Calculated properties

[DFT (LDA)] tetragonal TiCuGeSi (100) surface (space group P4/nmm), 5.4 Å film: density of states within about 0.2 eV of the Fermi level = 0.647 states/eV per atom
[SCAN+rVV10] monoclinic ordered Hf₀.₂₅Zr₀.₇₅Se₀.₂₅Te₁.₇₅ (space group Pm), neutral vacancy on the Te sublattice (VTe) (site 2 of 7), 24-atom cell, from the pure elements (remark: doubtful: it includes the strain energy of another functional's geometry): defect formation energy = 3.1 eV
[r2SCAN+rVV10] monoclinic ordered Cs₁.₇₅K₀.₂₅CdPb (space group Cm), middle pair: interaction energy of the pair (negative for attraction) = -0.007 eV
[r2SCAN+D3(BJ)] monoclinic La₈AuZn₂ (100) surface (space group C2/m), 9.0 Å film: density of states within about 0.2 eV of the Fermi level = 1.061 states/eV per atom
[DFT-r2SCAN] tetragonal Li₇VN₄ (space group P4₂/nmc), neutral N on the Li site (N_Li) (next to 4 Li, 4 N and 2 V), 48-atom cell, from the pure elements: defect formation energy = 3.5 eV
[PET-MAD-S 1.6 (machine-learned potential)] tetragonal Sr₂IrRh₄Sb₃ (space group P4̄m2), neutral vacancy on the Sb sublattice (VSb) (5-fold site), 30-atom cell, from the pure elements: defect formation energy = 3.3 eV
[DFT-PBEsol] tetragonal Sr₄Mg₃Al (110) surface (space group P4/mmm), 11.4 Å film: work function = 2.8 eV
[DFT-HSE06] tetragonal Yb₂CdS₄ (space group I4₁/amd), Bi dopant on a Cd site (BiCd), 1 in 4 (remark: doubtful): density of states within about 0.4 eV of the Fermi level = 0.638 states/eV per atom
[DFT (LDA)] orthorhombic In₄Al₃As₇ (space group Imm2): theoretical gap between filled and empty levels = 0.096 eV
[PET-OMat-S (machine-learned potential)] monoclinic NaLiMn₃Te₄ (space group Cm): volume = 30 Å³ per atom
[DFT-r2SCAN] MgCdTe2 (space group Pmm2): theoretical widest gap near the Fermi level = 1.944 eV, theoretical gap between filled and empty levels = 1.944 eV
[DFT-r2SCAN] rhombohedral CdInSbS (space group R3m): volume = 30 Å³ per atom
[DFT-PBEsol] trigonal Co₂Ga₂Ge (space group P3̄m1), Si dopant on a Ga site (SiGa), 1 in 12: substitution energy = -0.3 eV
[r2SCAN+D3(BJ)] monoclinic ordered Hf₀.₅Ti₀.₅SSe (space group P2/m): lattice constant a = 5.973 Å, lattice constant b = 3.580 Å, lattice constant c = 6.195 Å
[DFT-HSE06] orthorhombic ordered Ba₁.₅Sr₀.₅RhH₅ (space group Pmm2): theoretical band gap = 0.9 eV
[DFT-r2SCAN] monoclinic Y₃Ir₂Ga₉ (space group C2/m): lattice constant a = 13.06 Å, lattice constant b = 9.432 Å, lattice constant c = 4.233 Å